compound & case & method & remark & ⁶¹Ni quadrupole coupling constant [MHz] \\
\hline
monoclinic ZrO$_{2}$ & Ni replacing Zr ($\mathrm{Ni_{Zr}}$), charge +2, spin 1, about C1 symmetry, nucleus: Ni with 6 O at 1.84 to 2.00 Å, part of the defect, 1.92 Å from the atom with the most spin & r²SCAN on HSE06 geometries & not checked against measurements; a lower, rearranged state exists & 8.93 \\